Calculated properties

| crystal | case | functional | remark | reaction energy (each species adsorbed separately) [eV] |
|---|---|---|---|---|
| the reaction BHF* → BH* + F* on Mo(111) | - | optB88-vdW//rev-vdW-DF2 | not checked against measurements | -0.38 |
| reaction O2* → 2 O* on Ru(0001) precovered with 2.9 tmm per nm² | 1.02 nm² cell, tmm: trimethylenemethane | RPBE//rev-vdW-DF2 | not checked against measurements; an adsorbed state may be short-lived | -3.39 |